the product complex of the gas-phase ligand exchange HfF4 + Al(CH3)2Cl → HfClF3 + Al(CH3)2F, singlet by ωB97M-V//ωB97X-D3(BJ) (remark: not checked against measurements) => relative enthalpy at 298 K (vs. separated reactants) -147.7 kJ mol⁻¹
amorphous SiO2 with 4.1 OH per nm², methoxo(methyl)bis(methylcyclopentadienyl)hafnium adsorbed on a full inhibitor layer of bis(dimethylamino)dimethylsilane (bound by SiMe2(NMe2)2 + H* → SiC4H12N* + C2H7N; 2.1 per nm²), less one molecule per cell,, 1.45 nm² cell, gas at 10 Pa by transition-state theory on rev-vdW-DF2//r2SCAN+rVV10 (remark: not checked against measurements; one patch of a glass that a learned potential made; the reference layer relaxed to a lower form; the slab has a lower form; with estimated vibrations) => log10(equilibrium coverage) of the molecularly adsorbed species at 250 °C, as a fraction of sites and with reactions neglected -7.5
alpha-Al2O3 [R-3c], F on O's site next to interstitial H, charge 0, C1 symmetry, local vibrational mode: the highest of 3 by DFT (r2SCAN) => fraction of the mode's kinetic energy localized on the defect's H atom 0.97, angle of the mode eigenvector to the crystallographic c axis at the defect's hydrogen atom 41 deg
Tc + Ag system (two neutral atoms in free space), lowest electronic state found, spin-unrestricted by scalar-relativistic r2SCAN => S² expectation value at an internuclear distance of 2.4 Å 6.12
gas-phase dissociative electron attachment e⁻ + Fe(allyl)2 → Fe(allyl)⁻ + allyl by B2GP-PLYP-D3(BJ)//ωB97X-D3(BJ) (remark: not checked against measurements; an electronic state is unsure) => 0 K thermochemical limit for the reaction 2.91 eV
H on S's site in free-standing monolayer GaS by r2SCAN+rVV10 (remark: a lower bound, as the guest's own compounds aren't counted; not checked against measurements) => E_form of the neutral defect, Ga-rich, H reference: H2 gas 1.93 eV, E_form of the neutral defect, S-rich, H reference: H2 gas 3.40 eV
the reaction Ta(C2H5)I4* → Ta(C2H4)I4* + H* on Al-terminated Al3Ta(110) by harmonic transition-state theory on r2SCAN+rVV10//rev-vdW-DF2 (remark: the same calculation in rev-vdW-DF2 missed its lab check on barriers; a lower minimum than the products' lies just after the saddle) => log10 of the reverse rate constant in s⁻¹ at 300 °C, per site at unit coverages 5.8
CuAl2 [I4/mcm], H-N pair (interstitial H and interstitial N), θ phase structure, 96-site supercell, 1.03 Å apart, sharing 2 host neighbours, H beside 3 Al, N beside 3 Al by DFT (r2SCAN) (remark: not checked against measurements) => binding energy (positive for attraction) -1.184 eV
non-crystalline In-Ga oxide of metal composition In:Ga = 1:5, Ga atom (neighbours O at 1.82, 1.83, 1.88 and 2.01 Å; nearest metal In at 2.85 Å; 3.61 Å from the defect) at an O vacancy holding one H (charge 0; as H on metal; the missing O was bonded to 3 Ga; nearest metals Ga at 1.7 Å, Ga at 1.9 Å, Ga at 2.2 Å, In at 3.1 Å and Ga at 3.4 Å) by HSE06 on r2SCAN geometries (remark: a learned potential made the glass; this form is never the stable one in HSE06) => local s spin magnetization inside the PAW sphere 0.008 electrons, l = 1 projected spin population in the atom's PAW augmentation sphere 0.006 electrons, d-orbital spin population in the atom's PAW sphere 0.005 electrons
the gas-phase dissociation SiCl3(NHtBu) → SiCl2(NHtBu) + Cl by B2GP-PLYP-D3(BJ)//ωB97X-D3(BJ) (remark: not checked against measurements) => D_0 4.69 eV
amorphous In2O3 (a-In2O3), In atom (bonded to 5 O at 2.05 to 2.28 Å), defect-free, quenched sample 2 by LAK on r2SCAN geometries (remark: such values missed their lab check, which had only other elements; a learned potential made the glass) => ¹¹⁵In nuclear quadrupole coupling constant (C_Q) -144 MHz
tetraberyllium boride (Be4B) [#129], r2SCAN structure by DFT-PBEsol => ballistic conductance per unit area across the (001) plane 0.303 ×10¹⁵ S/m², ballistic conductance per unit area across the (100) plane 0.598 ×10¹⁵ S/m², ballistic conductance per unit area across the (110) plane 0.597 ×10¹⁵ S/m², ballistic conductance per unit area across the (101) plane 0.575 ×10¹⁵ S/m², ballistic conductance per unit area across the (111) plane 0.577 ×10¹⁵ S/m²